Simulation summary

HSE06-D3(BJ)//r2SCAN+rVV10 gives the etch step (*O)3SiH + HF(g) + H2O(g) → (*O)3SiF + H2(g) + H2O(g) (HF replacing H, with H2O as the proton's relay) on α-cristobalite SiO₂(101) surface with 4.9 single silanols/nm² (periodic slab with a lateral area of 1.63 nm²) (remark: r2SCAN+rVV10 missed its lab check on barriers) an E(TS) − E(adsorbed reactants) of 1.43 eV, a ΔETS vs. isolated reactants of 0.14 eV and a backward barrier from the surface-bound products of 2.19 eV.
DFT (r2SCAN) gives an In atom (neighbours O at 2.03, 2.11, 2.21, 2.24 and 2.27 Å; nearest metal Ga at 2.91 Å; 4.86 Å from the defect) at an O vacancy (charge +1; the missing O was bonded to 1 In, 1 Ga and 1 Zn; nearest metals In at 2.3 Å, Zn at 2.3 Å, Ga at 2.6 Å, Zn at 3.2 Å and Zn at 3.4 Å) in reduced-density amorphous InGaZnO₄ (ρ = 5.53 g cm⁻³) (remark: not checked against measurements; a learned potential made the glass; it may ionize in a larger cell; this method's Ga and In couplings were 30 to 70% too small in two measured radicals; the isotropic part lacks core polarization) an isotropic hyperfine interaction with the indium-115 nucleus of 97.0 MHz, a ¹¹⁵In A-tensor principal value (smallest by absolute value) of 95.0 MHz, a principal ¹¹⁵In hyperfine coupling constant of intermediate magnitude of 96.0 MHz and a largest-magnitude principal value of the ¹¹⁵In hyperfine tensor of 101 MHz.